DFT results

According to r2SCAN+rVV10, the coherent interface of Ir(111) with Ru(0001) (1:1 lattice match, 0° rotation, strains of 0.5% and 0.5% in Ru) (remark: not checked against measurements; an idealized interface) has a W$_{cl}$ inside Ir (interfacial Ir layer stays attached) of 5.67 J/m².